Computed values

r²SCAN+rVV10//rev-vdW-DF2 gives MoO₂I₂ on CH₃-precovered Mo(110) (7.1 CH₃/nm²) (1.12 nm² cell) (remark: the same calculation in rev-vdW-DF2 missed its lab check on clean surfaces; it may split as it lands) a ΔΔE_ads vs. clean surface (positive = weaker binding) of 3.04 eV.
RPBE//rev-vdW-DF2 predicts that SiH2CH3 adsorbed on Co/Si-terminated CoSi(100) precovered with 1.9 (EtCp) per nm² (1.56 nm² cell) (remark: the same calculation in rev-vdW-DF2 missed its lab check on clean surfaces; the clean surface's cell may differ in width) has a ΔΔE_ads vs. clean surface (positive = weaker binding) of -0.03 eV.
RPBE//rev-vdW-DF2 predicts that SiH₃SiH₂ on Ni/Si-terminated NiSi(111) with 0.6 iPr-dad nm⁻² preadsorbed (1.54 nm² cell, iPr-dad: 1,4-diisopropyl-1,4-diazabutadiene) (remark: the same calculation in rev-vdW-DF2 missed its lab check on clean surfaces; the clean surface's cell may differ in width) has a ΔΔE_ads vs. clean surface (positive = weaker binding) of 0.04 eV.
RPBE//rev-vdW-DF2 predicts that SiH₃CH₃ on Si-terminated CoSi₂(111) with 5.4 Co atoms per nm² preadsorbed (1.12 nm² cell) (remark: the same calculation in rev-vdW-DF2 missed its lab check on clean surfaces; an adsorbed state may be short-lived; it may split as it lands; it binds differently on the clean surface) has a ΔΔE_ads vs. clean surface (positive = weaker binding) of -1.12 eV.
r²SCAN+rVV10//rev-vdW-DF2 predicts that C₂H₅ adsorbed on the (0001) face of ruthenium after preadsorption of 1.9 C5H4CH3 groups per nm² (1.59 nm² cell) (remark: the same calculation in rev-vdW-DF2 missed its lab check on clean surfaces; the clean surface's cell may differ in width) has a ΔΔE_ads vs. clean surface (positive = weaker binding) of 0.20 eV.
RPBE//rev-vdW-DF2 predicts that Si₃H₈ on Si-terminated Mo₃Si(110) with 8.9 Cl atoms per nm² preadsorbed (1.35 nm² cell) (remark: the same calculation in rev-vdW-DF2 missed its lab check on clean surfaces; it may split as it lands; it binds differently on the clean surface) has a ΔΔE_ads vs. clean surface (positive = weaker binding) of 1.12 eV.
RPBE//rev-vdW-DF2 gives CH2 adsorbed on Ir(111) precovered with 3.1 acac per nm² (1.61 nm² cell, acac: acetylacetonate) (remark: the same calculation in rev-vdW-DF2 missed its lab check on clean surfaces; the layer rearranges into a lower form than its reference; an adsorbed state may be short-lived; the layer has a lower arrangement that the search missed; the search may have missed a lower arrangement of the layer; the clean surface's cell may differ in width) a ΔΔE_ads vs. clean surface (positive = weaker binding) of 0.62 eV.
optB88-vdW//rev-vdW-DF2 gives Al/Ni-terminated NiAl(110) precovered with 3.0 (EtCp) per nm², with Al(CH₃)₂ adsorbed (1.64 nm² cell) (remark: the same calculation in rev-vdW-DF2 missed its lab check on clean surfaces; the clean surface's cell may differ in width) a ΔΔE_ads vs. clean surface (positive = weaker binding) of 0.72 eV.
optB88-vdW//rev-vdW-DF2 gives Ni(CH₂CHCH₂)₂ on δ-Ni₂Si(100) in the b < a < c setting, Ni-terminated, precovered with Si (13.4 nm⁻²) (1.05 nm² cell) (remark: the same calculation in rev-vdW-DF2 missed its lab check on clean surfaces; the surface itself rearranges; the clean surface was searched harder than the layer; it binds differently on the clean surface) a ΔΔE_ads vs. clean surface (positive = weaker binding) of 0.08 eV.
RPBE//rev-vdW-DF2 predicts that RhCp(CO)2 adsorbed on Rh(111) precovered with 7.6 CO per nm² (1.57 nm² cell) (remark: the same calculation in rev-vdW-DF2 missed its lab check on clean surfaces; it may split as it lands) has a ΔΔE_ads vs. clean surface (positive = weaker binding) of 1.36 eV.
rev-vdW-DF2 gives WF6 adsorbed on Si-terminated tetragonal WSi2(112) precovered with 4.8 CH3 per nm² (1.24 nm² cell) (remark: this method missed its lab check on clean surfaces; it binds differently on the clean surface) a ΔΔE_ads vs. clean surface (positive = weaker binding) of 0.49 eV.
RPBE//rev-vdW-DF2 predicts that SiHCl3 adsorbed on Si-terminated C54-TiSi2(111) precovered with 3.9 (Cp) per nm² (1.82 nm² cell) (remark: the same calculation in rev-vdW-DF2 missed its lab check on clean surfaces; a pose with a barely broken bond is lower; an adsorbed state may be short-lived; the layer has a lower arrangement that the search missed; the clean surface's cell may differ in width) has a ΔΔE_ads vs. clean surface (positive = weaker binding) of 0.05 eV.
optB88-vdW//rev-vdW-DF2 gives AlH(CH₃)₂* on Al/Co-terminated CoAl(110) precovered with 6.6 CH₃/nm² (0.91 nm² cell) (remark: the same calculation in rev-vdW-DF2 missed its lab check on clean surfaces; the layer rearranges into a higher form than its reference, and a lower one may exist; an adsorbed state may be short-lived; it may split as it lands) a ΔΔE_ads vs. clean surface (positive = weaker binding) of 0.77 eV.
optB88-vdW//rev-vdW-DF2 predicts that Pt(CH3)2(CO)2 adsorbed on Si-terminated PtSi(011) (axes b < a < c) precovered with 15.8 Si per nm² (1.58 nm² cell) (remark: the same calculation in rev-vdW-DF2 missed its lab check on clean surfaces; the surface itself rearranges; it may split as it lands; the search may have missed a lower arrangement of the layer) has a ΔΔE_ads vs. clean surface (positive = weaker binding) of 0.10 eV.
r²SCAN+rVV10//rev-vdW-DF2 gives atomic Cl on Si-terminated tetragonal MoSi₂(112) with 1.8 C₆H₆ per nm² preadsorbed (1.65 nm² cell) (remark: the same calculation in rev-vdW-DF2 missed its lab check on clean surfaces; an adsorbed state may be short-lived; the clean surface's cell may differ in width) a ΔΔE_ads vs. clean surface (positive = weaker binding) of 0.15 eV.
rev-vdW-DF2 predicts that SiH₂I₂/RhSi(011) (MnP-type, b < a < c setting, Si-terminated) with 8.8 Cl/nm² preadsorbed (1.58 nm² cell) (remark: this method missed its lab check on clean surfaces; an adsorbed state may be short-lived; it may split as it lands; it binds differently on the clean surface) has a ΔΔE_ads vs. clean surface (positive = weaker binding) of 0.05 eV.
rev-vdW-DF2 gives adsorbed CH₃ on an Al₃Sc(111) surface terminated by aluminum and scandium and already carrying 2.5 acetylacetonate ligands per square nanometer (2.03 nm² cell, acac: acetylacetonate) (remark: this method missed its lab check on clean surfaces; the clean surface's cell may differ in width) a ΔΔE_ads vs. clean surface (positive = weaker binding) of 0.22 eV.